{"compound": "HfNiSi", "space_group": "F-43m", "system": "+3% biaxial strain in the (001) plane", "method": "PBEsol", "lowest zone-centre optic mode frequency (negative when imaginary) [1/cm]": 224.8}
{"compound": "HgCdSSe", "space_group": "No. 156", "method": "WC", "atomic volume [A^3/atom]": 26.9}